Calculated properties

| crystal | symmetry | case | method | remark | result |
|---|---|---|---|---|---|
| bare Pd(111) | - | ordered monolayer of the phosphonic acid C18H39O3P (R-PO(OH)2 → RPO3H* + ½ H2, R = octadecyl), 5.09 molecules per nm², 1 per cell | optB88-vdW on rev-vdW-DF2 geometries | not checked against measurements; r2SCAN+rVV10's magnetism here may be an artefact | reaction energy per molecule (from the uncoated surface and the gas, negative if favourable) -2.96 eV |
| amorphous SiO₂ surface carrying 4.1 × 10¹⁴ OH/cm² | - | band of the O-H stretch of OH bonded to Si (2 modes per cell) at the reacting site after the step O-H* + O-MoOCl3* → (O)2MoOCl2* + HCl (earlier: MoOCl4 binds at O-H and loses Cl as HCl), in-plane cell area of 1.5 nm² | rev-vdW-DF2 | one small patch, and a learned potential made the glass; the product may have lower forms | mean length of the stretching bonds 0.970 Å |
| Ru(0001)/w-Al₀.₆₇Sc₀.₃₃N(0001)/Ru(0001) junction in short circuit | - | 8 cation planes thick, ordered alloy with zigzag chains of the rarer cation, hcp Ru strained to fit the film, abrupt single-domain model, with 1 N added for each outermost cation at its top interface, polarized toward the top interface | r²SCAN+rVV10 | the same calculation in HSE06 missed its lab check | electron barrier (interface that the polarization points away from) 1.54 eV; electron barrier (interface that the polarization points toward) 1.97 eV; hole barrier (interface that the polarization points away from) 1.83 eV; hole barrier (interface that the polarization points toward) 1.41 eV |
| gaseous Ru(CO)3(NMe3) | - | name: tricarbonyl(trimethylamine)ruthenium | G0W0@ωB97X-D3(BJ)//ωB97X-D3(BJ) | not checked against measurements | binding energy of occupied level 19 (counted from the highest, with levels of like energy grouped) 33.6 eV |
| α-Al₂O₃ | - | substitutional yttrium impurity at the aluminum site neighboring a substitutional fluorine impurity at the oxygen site, charge 0, spin 1/2, about C1 symmetry, nucleus: O with 4 Al at 1.87 to 2.07 Å, 2.97 Å from the atom with the most spin | DD-PBE0 on HSE06 geometries | this charge is never the stable one | isotropic ¹⁷O hyperfine coupling a -65.4 MHz; axial ¹⁷O hyperfine coupling b (A∥ = a + 2b) -4.72 MHz; quadrupole coupling eQVzz/h of ¹⁷O 2.18 MHz; net spin on the atom (in its Voronoi cell) 0.044 electrons |
| tantalum nitride (TaN) | P-62m | sulfur trapped by the tantalum vacancy, most stable of the nonequivalent Ta vacancy sites, S with 1 Ta and 3 N neighbors, including vacancy formation, S and Ta chemical potentials set by S₂ gas and pure Ta | RPBE on rescaled r²SCAN geometries | not checked against measurements | solution energy (without zero-point energy) 4.58 eV; solution energy (with zero-point energy from r2SCAN) 4.60 eV |
| diamond cubic Si | - | copper interstitial neighboring a zinc substitutional, spin magnetic moments of 1 and 0 μB in charge states 0 and -1, respectively | HSE06 | - | transition level above valence band (0/-1) 0.36 eV; transition level below conduction band (0/-1) 0.78 eV |
| h-BN | P6₃/mmc | vacancy on the boron sublattice neighboring a substitutional silicon impurity at the boron site, at the measured lattice, charge 0, atom: N with 2 N at 1.40 to 1.46 Å and 1 Si at 1.85 Å, part of the defect | PBEsol ΔSCF on r²SCAN geometries | such values missed their lab check | core-level N 1s binding-energy shift (relative to the perfect crystal) 1.90 eV |
| the reaction Ru(tmm)(CO)3* → Ru(CO)3* + tmm* on Al/Ru-terminated RuAl(110) | - | tmm: trimethylenemethane | harmonic transition-state theory on rev-vdW-DF2 | this method missed its lab check on barriers; DFT didn't follow the whole path | log10 of the backward rate constant in s⁻¹ (300 °C, per site at unit coverages) 1.6; log10 of the reaction probability per collision from the gas (300 °C) 0.0 |
| lone B ad-atom on Mo(100) | - | - | transition-state theory on r²SCAN+rVV10 | this method missed its lab check on barriers; the slab's magnetism may be an artefact; the prefactor is assumed, and may be tenfold off | rate per path of hopping in the easiest direction (25 °C) 1.8e-18 s⁻¹; rate per path of hopping in the easiest direction (100 °C) 3.1e-12 s⁻¹; rate per path of hopping in the easiest direction (250 °C) 4.3e-05 s⁻¹; rate per path of hopping in the easiest direction (400 °C) 0.42 s⁻¹ |
| monoclinic ZrO₂ | P2₁/c | substitutional hafnium impurity at the zirconium site neighboring a substitutional fluorine impurity at the oxygen site, net charge +1, at the O lattice position having 3 Zr atoms 2.05 to 2.16 Å away | r2SCAN | such values missed their lab check | initial-state O 1s binding-energy shift from the perfect crystal (mean over 2 atoms 3.3 Å from the defect's centre) 0.21 eV; initial-state O 1s binding-energy shift from the perfect crystal (one atom 3.5 Å from the defect's centre) 0.32 eV; initial-state O 1s binding-energy shift from the perfect crystal (one atom 4.2 Å from the defect's centre) 0.18 eV; initial-state O 1s binding-energy shift from the perfect crystal (one atom 4.5 Å from the defect's centre) 0.29 eV; initial-state O 1s binding-energy shift from the perfect crystal (one atom 5.2 Å from the defect's centre) 0.36 eV |
| ordered Hf₀.₅Zr₀.₅O₂ | Pc | substitutional sulfur impurity at the oxygen site, polar orthorhombic phase, Hf and Zr in alternate (001) planes, charge 0, at a 3-fold site of O, C1 symmetry, atom: the defect's S, with 2 Hf, 2 Zr and 5 O as neighbours | r2SCAN | - | on-site force constant (stiffest axis, with all other atoms held) 30.6 eV/Å²; on-site force constant (middle axis, with all other atoms held) 16.3 eV/Å²; on-site force constant (softest axis, with all other atoms held) 6.07 eV/Å² |
| wurtzite GaN | - | lithium interstitial neighboring a substitutional cadmium impurity at the gallium site, charge +1, spin 1/2, about Cs symmetry, nucleus: Ga with 4 N at 1.94 to 1.95 Å, 3.49 Å from the atom with the most spin | r²SCAN on HSE06 geometries | - | quadrupole coupling eQVzz/h of ⁶⁹Ga -1.34 MHz; net spin on the atom (in its Voronoi cell) -0.002 electrons |
| amorphous indium-zinc oxide (2:1 In:Zn) | - | In atom (neighbours O at 2.07, 2.16, 2.18, 2.20, 2.27 and 2.45 Å; nearest metal In at 3.12 Å), quenched structure 3, no defects | LAK ΔSCF on r²SCAN geometries | not checked against measurements; a learned potential made the glass | core-level In 3d binding-energy shift (relative to its element's mean in the defect-free film) -0.32 eV |
| GaP (110) surface, no adsorbates | - | etch step CCl4(g) → CCl3 (near the surface, with no covalent bond to it) + Cl (on 1 Ga) (CCl4 breaking its C-Cl bond), surface area of 1.25 nm² per cell | r²SCAN+rVV10 | - | Bader charge of the reacting Ga atom at the transition state 1.01 e; Bader charge of the reacting C atom at the transition state 0.47 e; Bader charge of the reacting Cl atom at the transition state -0.51 e |
| reactant complex of the gas-phase oxidative addition Ir(MeCp) + Cl2 → Ir(MeCp)Cl2 | - | 2S+1 = 3 | PW6B95-D3(BJ)//ωB97X-D3(BJ) | not checked against measurements; strong spin-orbit coupling is left out | enthalpy at 298 K relative to the separated reactants -13.9 kJ/mol |
| monoclinic HfO₂ | - | copper interstitial neighboring a substitutional aluminum impurity at the hafnium site, charge +2, atom: Al with 6 O at 1.84 to 2.19 Å and 1 Cu at 2.52 Å, part of the defect | PBEsol ΔSCF on r²SCAN geometries | such values missed their lab check, which had only other elements | core-level Al 2p binding-energy shift (relative to Al on Hf's site at charge -1) 0.58 eV |
| HCO(ads) on Rh(211) at a preadsorbed hfac coverage of 1.7 nm⁻² | - | 1.78 nm² cell, hfac: hexafluoroacetylacetonate | rev-vdW-DF2 | the layer has a lower arrangement that the search missed; the search may have missed a lower arrangement of the layer | shortest bond from adsorbate C to surface Rh 1.92 Å; shortest bond from adsorbate O to surface Rh 2.12 Å; C-H bond length within the adsorbate 1.11 Å; C-O bond length within the adsorbate 1.25 Å |
| a (001) superlattice of anatase TiO2 and ZrO2 | - | 5 and 1 cation planes in turn, stress-free, space group C2 | r²SCAN+rVV10 | not checked against measurements | effective coordination number of Zr 5.6; largest displacement of Zr from its ideal site 0.00 Å; largest displacement of O from its ideal site 0.26 Å |
| splitting of chemisorbed CHNH₂ into adsorbed CNH₂ and a hydrogen adatom on Al-terminated Ni₂Al₃(10-11) | - | - | rev-vdW-DF2 | - | C-H distance in the transition state (breaking bond) 1.63 Å; magnitude of the transition state's imaginary frequency (rigid slab) 1144 cm-1; net Bader charge on the adsorbate in the transition state -2.21 e; zero-point correction to the forward barrier -0.18 eV |
| atomic F on the Ir(100) surface | - | 1.7 F atoms/nm², most stable site | rev-vdW-DF2 | the real surface reconstructs, unlike this one | vibrational frequency of F in the fixed host (lowest of three modes) 134 cm⁻¹; vibrational frequency of F in the fixed host (middle of three modes) 229 cm⁻¹; vibrational frequency of F in the fixed host (highest of three modes) 369 cm⁻¹ |
| Co | P6₃/mmc | uniaxial strain ⊥ (10-10), zero transverse strain | PBEsol | - | volume change (at 1.2% tensile strain) 1.2 %; volume change (at 3% tensile strain) 3.0 %; volume change (at 6% tensile strain) 6.0 %; volume change (at 9% tensile strain) 9.0 %; volume change (at 12% tensile strain) 12.0 % |
| the aqueous cleavage of the Zn-O bond of Zn(OH)(H2O)2-OSn(OH)3 (a cluster model of an oxide of In, Ga, Zn or Sn, such as IGZO or ITO) by H2O2 (keeping its O-O bond) | - | 3 further explicit waters, etchant at 1 mol/L, a path on which the metal first binds the new group | ωB97M-V/SMD//B3LYP-D4 | this method missed its lab check; includes the metal's uptake of water; the metal may hold too few waters; forms with a further bridge, which can be much lower, were left out | Gibbs energy of the reactant complex relative to the separated reactants (25 °C) -102.0 kJ/mol; Gibbs energy of the first transition state relative to the separated reactants (Zn-O forms, 25 °C) -83.1 kJ/mol; Gibbs energy of the first intermediate relative to the separated reactants (with the bond whole and a new group other than water on the metal, 25 °C) -93.7 kJ/mol; Gibbs energy of the second intermediate relative to the separated reactants (with the bond whole and a new group other than water on the metal, 25 °C) -92.1 kJ/mol; Gibbs energy of the third transition state relative to the separated reactants (Zn-O breaks, 25 °C) -66.3 kJ/mol; Gibbs energy of the product complex relative to the separated reactants (25 °C) -73.2 kJ/mol |
| Ge-O bond rupture in Ge(OH)₃-OH by H₂O₂ that retains its O-O bond, in aqueous solution | - | 3 added explicit waters, c(etchant) = 1 mol/L, along the associative path | ωB97M-V/SMD//B3LYP-D4 | this method missed its lab check | Gibbs energy of the reactant complex relative to the separated reactants (25 °C) 21.6 kJ/mol; Gibbs energy of the third intermediate relative to the separated reactants (adduct, 25 °C) 38.5 kJ/mol |